Task: estimate the DFT-r2SCAN result for an O atom (bonded to 2 In, 1 Ga and 1 Zn; 3.06 Å from the defect) at an O vacancy (charge 0; the missing O was bonded to 1 In, 1 Ga and 2 Zn; nearest metals Ga at 1.5 Å, Zn at 1.7 Å, In at 2.3 Å, Zn at 2.6 Å and Zn at 3.3 Å) in glassy InGaZnO$_4$ (remark: such values missed their lab check; a learned potential made the glass).
Answer: ¹⁷O QCC (C_Q) 2.71 MHz and asymmetry parameter of the nuclear quadrupole interaction 0.86

Q: What does scalar-relativistic Hartree-Fock give for an isolated neutral Ar–Y atom pair (lowest electronic state found, relative to the separate atoms) (remark: not checked against measurements)?
A: The interatomic potential at 0.25 Å is 7701.3 eV, the interatomic potential at 0.3 Å is 5051.9 eV, the interatomic potential at 0.35 Å is 3521.2 eV, the interatomic potential at 0.4 Å is 2521.8 eV, the interatomic potential at 0.45 Å is 1792.0 eV and the interatomic potential at 0.5 Å is 1308.5 eV.